Computed values

Task: estimate the MACE-MPA-0 (machine-learned potential) result for a bismuth dopant on a tin site (Bi_Sn) in δ-SnAu (P6₃/mmc, No. 194) (1 in 16).
Answer: ΔE_sub 0.21 eV

Q: What does GGA-PBEsol give for the (110) ordered Ge₀.₅Si₀.₅O₂ surface (I4₁md, No. 109) (8.6 Å film)?
A: The γ_surf is 1.10 J m-2.

Task: estimate the GGA-PBEsol result for Hf3SiO8 (Immm).
Answer: average electron effective mass 0.78 m_e

Q: What does GGA-PBEsol give for the (010) PdSeS surface (P2₁2₁2₁, No. 19) (8.7 Å film)?
A: The γ_surf is 0.62 J m-2.

Task: estimate the GGA-PBEsol result for the (100) TiHfN surface (Pmn2₁, No. 31) (7.8 Å film).
Answer: γ_surf 2.72 J m-2

Task: estimate the DFT-LDA result for the (100) surface of MnP-type NiSi (Pnma) (10.3 Å film).
Answer: work function 5.05 eV
Measurements on NiSi (Pnma) find a work function of 4.82 eV.

Task: estimate the GGA-PBEsol result for the neutral nitrogen vacancy (V_N) in alpha-GaN (36-atom cell) (remark: doubtful).
Answer: net μ_spin per cell 0.411 μB and largest atomic spin magnetic moment 0.026 μB

Q: What does HSE03 give for a sheet of InGaSe2 (Cm) (2 layers)?
A: The computed band gap is 1.78 eV.